Simulation summary

Calculations on AlScO3 (R3m, No. 160) (uniaxial strain ∥ [11-20]: -1%) with rev-vdW-DF2 yield a reciprocal of the direction-averaged inverse hole effective mass of 0.882 mₑ, an E(ε) − E(0) of 0.740 meV atom⁻¹ and a σ (uniaxial, tension positive) of -2.242 GPa.

Calculations on SnGeSiS6 (Cc, No. 9) (-3% isotropic strain within the (001) plane) with DFT-r2SCAN yield a reciprocal of the direction-averaged inverse hole effective mass of 1.067 mₑ, an E(ε) − E(0) of 5.850 meV atom⁻¹ and a half-trace of the in-plane stress tensor (compression negative) of -1.224 GPa.

With DFT-r2SCAN, we obtain for TaAlSr2O6 (P4/mmm, No. 123) (remark: doubtful) a reciprocal of the direction-averaged inverse hole effective mass of 1.263 mₑ.

Calculations on zinc-blende ZnSe (F-43m) (+2.4% uniaxial strain along [110]) with DFT-PBEsol yield a reciprocal of the direction-averaged inverse hole effective mass of 0.215 mₑ, an E(ε) − E(0) of 2.927 meV atom⁻¹ and a σ (uniaxial, tension positive) of 1.809 GPa. Experimentally, unstrained ZnSe (F-43m) has a hole mass of 0.6 m_e (density-of-states).

Calculations on ordered ScIn0.5Ga0.5O3 (R3, No. 146) (uniaxial strain ∥ [0001]: -3%) with DFT-PBEsol yield a reciprocal of the direction-averaged inverse hole effective mass of 1.502 mₑ, an E(ε) − E(0) of 6.448 meV atom⁻¹ and a σ (uniaxial, tension positive) of -5.674 GPa.

Calculations on Al3AgLi2O6 (C2/m, No. 12) (-1.6% isotropic strain within the (001) plane) with PBE+D3(BJ) (remark: doubtful) yield a reciprocal of the direction-averaged inverse hole effective mass of 3.593 mₑ.

With DFT-r2SCAN, we obtain for tetragonal ZrOS (P4/nmm, No. 129) (uniaxial strain ∥ [110]: +2%) a reciprocal of the direction-averaged inverse hole effective mass of 0.508 mₑ, an E(ε) − E(0) of 4.146 meV atom⁻¹ and a σ (uniaxial, tension positive) of 4.834 GPa.

Calculations on MgGe2Br6 (P-3m1, No. 164) with rVV10 yield a reciprocal of the direction-averaged inverse hole effective mass of 1.763 mₑ, an arithmetic mean of the Voigt and Reuss shear moduli of 9.91 GPa, a VRH-averaged elastic modulus E of 25.73 GPa, a C11 of 46.53 GPa and a C12 of 16.42 GPa.

Calculations on GaSbO4 (P3_121, No. 152) (fixed GaAsO4 cell) with DFT (LDA) yield a reciprocal of the direction-averaged inverse hole effective mass of 4.816 mₑ.

With BLYP, we obtain for Ti2HfPb3O9 (Cmmm, No. 65) (4 GPa) a reciprocal of the direction-averaged inverse hole effective mass of 0.511 mₑ.

Calculations on SnGeSi4O12 (C2) (+2% biaxial strain in the (001) plane, other dimensions held) with revPBE+D3 yield a reciprocal of the direction-averaged inverse hole effective mass of 3.211 mₑ.

Calculations on MnCd2MgS4 (Pm, No. 6) with DFT-PBEsol yield a reciprocal of the direction-averaged inverse hole effective mass of 0.506 mₑ, an arithmetic mean of the Voigt and Reuss shear moduli of 16.67 GPa, a VRH-averaged elastic modulus E of 45.83 GPa and a maximum site-projected spin moment of 4.235 μB.

Calculations on ScBe2N2Cl (P-6m2, No. 187) with DFT-r2SCAN yield a reciprocal of the direction-averaged inverse hole effective mass of 0.906 mₑ.

Calculations on Mg4CdZnO6 (P-3m1) (+1% uniaxial strain along [11-20]) with DFT-PBEsol yield a reciprocal of the direction-averaged inverse hole effective mass of 1.250 mₑ, an E(ε) − E(0) of 0.670 meV atom⁻¹ and a σ (uniaxial, tension positive) of 2.319 GPa.

Calculations on a sheet of Sn3S2Se4 with DFT-PBEsol yield a reciprocal of the direction-averaged inverse hole effective mass of 0.403 mₑ.

With GFN1-xTB (tight binding), we obtain for ordered Sn0.125Si0.875C (P3m1, No. 156) (+2.4% (0001) biaxial strain, out-of-plane dimension fixed) a reciprocal of the direction-averaged inverse hole effective mass of 1.723 mₑ, an E(ε) − E(0) of 20.46 meV atom⁻¹ and a half-trace of the in-plane stress tensor (compression negative) of 11.23 GPa.